Calculated properties

A (100) slab of Cs3SI (space group Pnma, orthorhombic) was studied in r2SCAN, where its surface energy equals 0.14 J/m².
ThRe3O3 (space group Cmme, orthorhombic) was studied in r2SCAN, where its theoretical band gap equals 0.00 eV.
Within r2SCAN, ZrCo2Zn (space group Fm-3m, cubic) is found to have a net moment of 0.00 μB per atom.
A (101) slab of CoBe3O (space group P-4m2, tetragonal) (NM calculation) was studied in PBEsol, where its surface energy equals 2.28 J/m².
yttrium niobate (space group P2/c, monoclinic) (element: Li) was studied in r2SCAN, where its mean binding energy of Li in the voids equals 0.71 eV, its mean voltage on filling with Li equals 0.71 V, its swelling on filling with Li equals 14.7 % and its energy above rivals once filled with Li equals 92 meV per atom.
Tl2MoO6 (space group C2/c, monoclinic) was studied in r2SCAN, where its density equals 7.85 g/cm³, its energy above competing phases equals 75 meV/atom and its cohesive energy equals 4.27 eV/atom.
Within r2SCAN, CaCr6Sn (space group Pmma, orthorhombic) is found to have a largest atomic moment of 2.99 μB and a magnetisation of 0.00 T.
Within r2SCAN, Co2IrB (space group Cmcm, orthorhombic) is found to have a bulk modulus of 267 GPa.
AgAu2BiO (space group P4/nmm, tetragonal) was studied in r²SCAN+rVV10, where its net moment equals 0.00 μB per atom.
Ti2NbO5 (space group Pmn21) was studied in r²SCAN+U, where its density equals 5.06 g/cm³ and its energy above competing phases equals 32 meV/atom.
CaS (space group P4/nmm) (no spin) was studied in r2SCAN, where its density equals 0.58 g/cm³ and its cohesive energy equals 4.47 eV/atom. Experimentally, CaS (Fm-3m) has a cohesive energy of 925 kJ/mol, or 4.79 eV per atom (heats of formation). Experimentally, CaS (oldhamite, Fm-3m) has a density of 2.602 g/cm³ (X-ray).
Within r²SCAN+U, Bi2Mn2O7 (space group Fd-3m, cubic) is found to have an energy of formation of -1.60 eV per atom.